Calculated properties

Crystal & System & Theory & Remark & d(Rh–N), mean over bonds between added atoms and substrate [Å] & d(Rh–Ti), mean over bonds between added atoms and substrate [Å] & d(Si–Ti), mean over bonds between added atoms and substrate [Å] \\
\hline
Pnma Rh2Si(010) under a thin melt-quenched TiN layer & layer areal density 45 atoms/nm², average of 2 samples, 80 Å² in-plane cell & DFT-r2SCAN & a learned potential made the layer & 2.15 & 2.91 & 2.81 \\